First-principles data

## orthorhombic Pd6Au5Ge (Immm), (123) surface plane
DFT-r2SCAN results
surface energy γ: 1.21 J m-2

## half-Heusler LiZnP, (110) surface plane
DFT-r2SCAN results
surface energy γ: 0.39 J m-2

## Tm6Ni2Hg (Immm), (011) surface, no spin
DFT-r2SCAN results
surface energy γ: 1.29 J m-2

## orthorhombic LuNiGa (Pnma), (201) surface plane, non-spin-polarized
DFT-r2SCAN results
surface energy γ: 1.58 J m-2

## tetragonal AgCuZnGeTe4 (I-4), (110) surface plane
r2SCAN+rVV10 results
remark: perhaps lowered by a distortion
surface energy γ: 0.48 J m-2

## tetragonal CaNi2SiAs (I4mm), (001) surface plane, non-spin-polarized
DFT-r2SCAN results
surface energy γ: 1.26 J m-2

## monoclinic YAu3Ga2 (C2/m), (001) surface plane
DFT-r2SCAN results
surface energy γ: 1.01 J m-2

## realgar (As4S4) (P21/c), (101) surface plane
r2SCAN+rVV10 results
surface energy γ: 0.19 J m-2

## B6As (R-3m), (0001) surface
DFT-r2SCAN results
remark: may be polar
surface energy γ: 2.89 J m-2

## orthorhombic Fe2Rh5Ge (Pbam), (041) surface plane
DFT-r2SCAN results
surface energy γ: 2.05 J m-2

## orthorhombic Pd4InSi (Pnma), (001) surface plane
DFT-r2SCAN results
surface energy γ: 1.30 J m-2

## cubic Ca3Rh4Ge13 (Pm-3n), (110) surface plane
DFT-r2SCAN results
surface energy γ: 0.89 J m-2

## tetragonal Cs4InI5 (I4), (112) surface plane
r2SCAN+rVV10 results
surface energy γ: 0.19 J m-2

## orthorhombic Zr3Cr2Ga6 (Pmmn), (001) surface plane
DFT-PBEsol results
surface energy γ: 2.04 J m-2

## tetragonal Mn2FeAl3 (P4/mmm), (110) surface plane
DFT-r2SCAN results
surface energy γ: 1.76 J m-2

## B2 RuAl (Pm-3m), (310) surface plane
DFT-r2SCAN results
surface energy γ: 2.71 J m-2